Computed values

According to r²SCAN, Li2Ag4InGa (P4/mmm) has a Re ε$_{r}$ at 633 nm wavelength of -14 and an optical dielectric constant (imaginary part, 633 nm) of 2.6.
At the r²SCAN level, Zr4Ga3 (P6/mmm) shows a Re ε$_{r}$ at 633 nm wavelength of 2.7 and an optical dielectric constant (imaginary part, 633 nm) of 24.
According to r²SCAN, rhombohedral Ba$_{2}$MgAu$_{6}$Si (R$\bar{3}$m) has a Re ε$_{r}$ at 633 nm wavelength of -5.7 and an optical dielectric constant (imaginary part, 633 nm) of 11.
According to r²SCAN, tetragonal LiRhSn$_{4}$ (I4/mcm) has a Re ε$_{r}$ at 633 nm wavelength of -4.3 and an optical dielectric constant (imaginary part, 633 nm) of 28.